Computed values

According to PBE+D3(BJ), a neutral Mo monovacancy in ordered W0.5Mo0.5S2 [P-6m2] (24-atom simulation cell, +2% equibiaxial strain parallel to (0001)) has a mean radial displacement of the defect's first coordination shell (positive outward) of 0.016 Å and a largest host-atom relaxation distance of 0.045 Å.
At the WC level, a neutral In vacancy in Cu2InAlO4 [Pnnm] (32-atom cell) shows a total spin moment ms of the cell of 3 μB and a largest local magnetic moment (spin contribution) of 0.350 μB.
According to MACE-MPA-0 (machine-learned potential), ordered BiAl0.5Ga0.5O3 [R3] has a V/N of 12.1 Å³ per atom.
At the PBEsol level, the (100) surface plane of Nb2W2Mo [C2/m] (film 12.9 angstroms in thickness) shows a density of electronic states g(E) within roughly 0.2 eV on either side of the Fermi level of 0.610 states/eV per atom.
At the LDA level, ordered InAs0.25Sb0.5P0.25 [Pm] shows a speed of sound (longitudinal, polycrystalline) of 3.890 km/s, a shear sound speed (polycrystalline) of 2.051 km/s and a Debye temperature from elastic constants of 219.9 K.
According to PBE, the (100) surface of Cd5Se3Te2 [Imm2] (9.0 Å film) has an average nearest-neighbor distance of 2.667 Å, a distance between the top and bottom atomic planes of the slab of 7.508 Å and a closest atom–atom distance of 2.617 Å.
According to PBE+D3(BJ), sodium selenate [Fddd] has a theoretical band gap of 3.79 eV.
According to AM05, a neutral O interstitial in RuO2 [P42/mnm] (24-atom cell) has a density of electronic states g(E) within roughly 0.4 eV on either side of the Fermi level of 0.612 states/eV per atom.
According to PBEsol, the (10-10) surface of LiC6 [P6/mmm] (11.2 Å film) has an average nearest-neighbor distance of 1.510 Å, a distance between the top and bottom atomic planes of the slab of 9.822 Å and a closest atom–atom distance of 1.294 Å.
At the WC level, CoAuCu2Sn4 [P3m1] shows a density of electronic states g(E) within roughly 0.4 eV on either side of the Fermi level of 0.440 states/eV per atom.
At the SevenNet-l3i5 (machine-learned potential) level, Ta3MoCo2 [Fmm2] shows a V/N of 15.2 Å³ per atom.
At the PBE level, K2AgCl3 [I4/mmm] shows a V/N of 28.8 Å³ per atom.